Task: estimate the r²SCAN-D4//ωB97X-D3(BJ) result for gaseous MoCl(CO)5 (name: pentacarbonylchloromolybdenum) (remark: not checked against measurements).
Answer: ionization energy without geometry relaxation 8.28 eV, ionization energy (adiabatic) 8.09 eV, EA_v 3.22 eV, adiabatic electron affinity (AEA) 3.59 eV and vertical electron detachment energy of the anion 3.78 eV

Q: What does r²SCAN-D4//ωB97X-D3(BJ) give for gaseous Co(SiCl3)(CO)2 (name: dicarbonyl(trichlorosilyl)cobalt) (remark: not checked against measurements; a ground state's spin is unsure)?
A: The ionization energy without geometry relaxation is 8.32 eV, the ionization energy (adiabatic) is 7.18 eV, the EA_v is 1.86 eV and the adiabatic electron affinity (AEA) is 2.93 eV.

Q: What does ωB97M-V//ωB97X-D3(BJ) give for gaseous AlMe3(py) (name: trimethyl(pyridine)aluminium) (remark: not checked against measurements)?
A: The ionization energy without geometry relaxation is 8.60 eV, the ionization energy (adiabatic) is 7.57 eV, the EA_v is 0.30 eV, the adiabatic electron affinity (AEA) is 0.77 eV and the vertical electron detachment energy of the anion is 1.03 eV.

Task: estimate the CCSD(T)//ωB97X-D3(BJ) result for gaseous MoOI2 (name: diiodooxomolybdenum) (remark: not checked against measurements; spin-contaminated).
Answer: ionization energy without geometry relaxation 8.53 eV